First-principles data

HSE06 hybrid DFT predicts that nitrogen vacancy (V_N) in the vicinity of the SiO2/GaN(1-100) interface (6.2 Å into the GaN from interface 2, at a site bonded to 4 Ga, Fermi level at the VBM of GaN, against N2 molecules) (remark: one site in one model; not checked against measurements) has an E_form(q = +3) of 0.34 eV, an E_form(q = +2) of 0.75 eV, an E_form(q = +1) of 1.10 eV, an E_form(q = 0) of 4.12 eV and an E_form(q = -1) of 7.27 eV. r2SCAN+rVV10 gives CoCp(CO)2 adsorbed on amorphous Al2O3 with 7.2 OH per nm² (non-dissociative adsorption, θ = 0.90 nm⁻²) (remark: one small patch, and a learned potential made the glass; the surface is metastable, as it has a lower form) a substrate deformation energy E_def,sub of 0.16 eV, a deformation energy of the adsorbate of 0.02 eV, a ΔE_int of the deformed adsorbate and slab of -1.08 eV and an adsorption energy contribution from nonlocal vdW correlation of -0.42 eV. PBEsol on HSE06 geometries gives a complex of an Al vacancy defect and interstitial H in Al1 N1 (charge +1, spin 3/2, about Cs symmetry, nucleus: Al with 4 N at 1.87 to 1.88 Å, 1.88 Å from the atom with the most spin, mean of 2 alike, the higher in isotropic coupling's size of 2 such) (remark: a state with opposed spins is lower; the ground state is unsure; the isotropic part lacks core polarization) a ²⁷Al Fermi contact coupling A_iso of -8.33 MHz and a ²⁷Al anisotropic hyperfine constant b (A∥ = a + 2b) of 0.34 MHz. r2SCAN-D4//PBE0-D3(BJ) predicts that the gas-phase reaction ReCp(CO)2(py) → ReCp(CO)(py) + CO (py: pyridine) (remark: not checked against measurements; a ground state's spin is unsure) has a bond dissociation energy at 298 K (as an enthalpy) of 299.6 kJ mol⁻¹. HISS predicts that N_O in a-In2O3 (for E_F at the conduction band minimum and ½N2 and ½O2 reservoirs, at the oxygen site formerly bound to indium at 2.02, 2.10 and 2.16 Å) (remark: a learned potential made the glass; not checked against measurements, and a related check on crystals missed; one site in one model) has an E_form, charge state +1 of 5.78 eV and an E_form, charge state -1 of 4.58 eV. r2SCAN+rVV10 gives HfO2 in the tetragonal P42/nmc structure with Pr replacing 6.25% of the cations, charge-balanced by vacancies on 1.56% of the O sites (fully relaxed, single Hf30Pr2O63 SQS) (remark: the tetragonal cell is distorted, and is tetragonal only on average; the cell is held, and may deform if free) an effective frequency of the polar phonons of 201 cm^-1. PBE0-D3(BJ)//ωB97X-D3(BJ) gives the gas-phase ion-pair formation e⁻ + Sn(OH)(dmap) → Sn(OH)⁻ + dmap⁺ (rearranged) + e⁻ (dmap: 1-dimethylamino-2-propoxo) (remark: not checked against measurements) a minimum energy thermochemically required for the reaction at 0 K of 8.01 eV. HSE06 hybrid DFT gives intact In–O bond near the amorphous Al2O3/amorphous In3GaZn2O8 interface (1.7 Å into the amorphous In3GaZn2O8 from interface 1, total charge 0, reaction: among the atoms of In-O + HF, a step that breaks In-O, Zn-O, O-Al and O-H and forms Ga-F, In-O, In-O and O-H) (remark: one path at one site in one model; not checked against measurements) an initial-state energy relative to the isolated neutral site and gas-phase HF of 0.34 eV and a final-state energy, E_FS, with the bare neutral site and HF in the gas phase as the energy zero of -0.53 eV. transition-state theory on r2SCAN+rVV10 predicts that the reaction Si-H + HF → Si-F + H2 of one molecule with one Si-H bond in hydrogenated a-SiCN containing 21 atom % H (Si46N32C26H28 supercell) (for one reaction site picked to give a low-energy product, where H bonded to 1 Si is displaced from Si bonded to 1 H and 3 N, breaking a 1.48 Å bond) (remark: not checked against measurements; the glass is a bond-switching model; this glass's gap and easiest reactions may be those of defects; may be several orders of magnitude too high; no tunnelling or back reaction) has a log₁₀ of the elementary-step rate constant in s⁻¹ once the molecule has reached the bond, at 25 °C of -14.4 and a common logarithm of the rate per bond in s⁻¹ at sorption equilibrium with 1 bar of gas at 25 °C of -14.5. ωB97M-V//ωB97X-D3(BJ) gives the gas-phase dissociative electron attachment e⁻ + AlMe2(StBu) → AlMe(StBu)⁻ + CH3 (remark: not checked against measurements) a minimum energy thermochemically required for the reaction at 0 K of 2.10 eV. PW6B95-D3(BJ)//ωB97X-D3(BJ) gives the gas-phase oxidative addition IrCp(CO) + H2O → IrHCp(OH)(CO) (remark: the same calculation in ωB97M-V missed its lab check on activation energies; strong spin-orbit coupling is left out) an enthalpic barrier at 298 K from infinitely separated reactants along the singlet reaction path of -27.5 kJ mol⁻¹. optB88-vdW//rev-vdW-DF2 predicts that trigonal V6C5 (remark: not checked against measurements) has a formation enthalpy of -0.61 eV/atom. HSE06 + Boltzmann transport with a constant mean free path predicts that B2 Ir3 Y1 (P6/mmm) (r²SCAN geometry) (remark: the same calculation in r2SCAN missed its lab check; so anisotropic that a polycrystal's value can lie far from the mean) has an ordinary R_H at 295 K (H ∥ a, low-field limit, negative if electron-like) of 2.05 ×10⁻¹⁰ m³/C, a R_H (ordinary, B → 0, B ∥ c, T = 295 K, negative if electron-like) of -0.892 ×10⁻¹⁰ m³/C and an ordinary Hall effect (OHE) coefficient averaged over orientations at 295 K (weak field, negative for electrons) of 1.07 ×10⁻¹⁰ m³/C. r2SCAN meta-GGA gives NiAs-type CuSn (remark: not checked against measurements) a ħ²ω_p² (Drude, E ∥ a) of 73.0 eV² and a cc component of the squared intraband plasma frequency, (ħω_p,cc)² of 58.7 eV². DFT (PBEsol) predicts that Al1 Ru1 (Pm-3m) ([111] tensile test under a steady hydrostatic tensile preload of 2 GPa, otherwise free to deform, stress and strain zeroed after preloading) (remark: not checked against measurements; in r2SCAN an instability sets in before the peak) has a theoretical tensile strength, taken at the first true-stress peak of 23.3 GPa and an engineering strain at the peak of the tensile stress–strain curve of 17.5 %. LAK on r2SCAN geometries predicts that an O atom (bonded to 3 Ga; to 4 Ga without the defect; 2.27 Å from the defect) at an O vacancy holding one H (charge +1; as H on metal; the missing O was bonded to 3 Ga; nearest metals Ga at 2.0 Å, Ga at 2.4 Å, Ga at 2.5 Å, Ga at 3.1 Å and Zn at 3.5 Å) in amorphous Ga-Zn oxide (Ga:Zn = 5:1) (remark: such values missed their lab check; a learned potential made the glass) has a C_Q(¹⁷O) of 4.94 MHz. r2SCAN meta-GGA gives an In atom (bonded to 6 O at 2.14 to 2.27 Å) in melt-quenched amorphous InGaZnO4 (quench rate 3 K/ps) (quenched, defect-free, sample ID 5) (remark: such values missed their lab check, which had only other elements; a learned potential made the glass) a nuclear quadrupole interaction constant C_Q(¹¹⁵In) of 173 MHz and a η_Q of 0.61. HSE06 hybrid DFT gives interstitial Pd in wurtzite ZnO (P63mc) a nearest-neighbor Pd-O distance (charge state +2) of 2.10 Å, a nearest-neighbor Pd-O distance (charge state +1) of 1.98 Å and a nearest-neighbor Pd-O distance (charge state 0) of 2.00 Å. PBEsol on r2SCAN geometries predicts that Co on the C site in C1 W1 (P-6m2) (remark: not checked against measurements) has a heat of solution of cobalt (references: bulk Co, diamond-phase carbon) of 5.71 eV. LAK on r2SCAN geometries gives an O atom (bonded to 3 In and 1 Ga; 3.32 Å from the defect) at an O vacancy (charge 0; the missing O was bonded to 2 In and 1 Ga; nearest metals In at 1.8 Å, In at 2.3 Å, Ga at 2.6 Å, Ga at 3.0 Å and Ga at 3.3 Å) in a-In–Ga–Zn–O with cation ratio In:Ga:Zn = 3:2:1 (remark: such values missed their lab check; a learned potential made the glass; it may ionize in a larger cell) a C_Q(¹⁷O) of -3.26 MHz. rev-vdW-DF2 predicts that decomposition of surface-bound CO into carbon and O adatoms on Ru(0001) (remark: this method missed its lab check) has an activation energy (E_a) relative to the adsorbed reactant state of 2.03 eV and a TS energy vs. gas-phase reactant of 0.00 eV. ωB97X-D3(BJ) gives gaseous Y(OH)3⁺ (doublet, cation of: trihydroxoyttrium) a Hirshfeld charge on Y of 1.27 e, a lowest Hirshfeld charge on a single hydroxo ligand of -0.22 e, a most positive Hirshfeld fragment charge of a hydroxo (OH) ligand of -0.02 e, a Hirshfeld spin density on Y of -0.02, a minimum Hirshfeld spin population on an OH ligand of 0.00 and a highest net Hirshfeld spin carried by any one hydroxo (OH) group of 0.51. optB88-vdW//r2SCAN+rVV10 predicts that a full inhibitor layer of (dimethylamino)trimethylsilane (bound by SiMe3(NMe2) + H* → SiC3H9* + C2H7N) on La2O3(0001) (hexagonal, hydroxylated, 10.0 OH/nm²) (A = 1.20 nm², θ = 2.5 molecules nm⁻²) (remark: r2SCAN+rVV10 missed its lab check on layers' densities and losses; the slab has a lower form; this layer may not form) has a total reaction energy of the layer divided by its number of molecules of -1.21 eV and a reaction energy for re-adsorption of the most weakly bound molecule of -1.27 eV. r2SCAN meta-GGA gives an In atom (bonded to 5 O; 3.23 Å from the defect) at interstitial H (charge -1; as a hydroxyl; nearest metals In at 2.6 Å, In at 2.6 Å, In at 2.8 Å, Zn at 3.1 Å and In at 3.2 Å) in a-In–Ga–Zn–O with cation ratio In:Ga:Zn = 2:2:1 (remark: not checked against measurements; a learned potential made the glass; metals trap two of the electrons, and in HSE06 such forms are almost never as stable as charge +1; includes a lasting rearrangement of the glass; without the cell's charged background, about 0.2 eV higher per unit of positive charge; with the core hole its sign may differ) an initial-state indium 1s core-electron binding energy minus its mean value in the film without defects of -0.07 eV and an initial-state In 1s core-level binding energy shift relative to the same atom in the defect-free structure of 0.03 eV.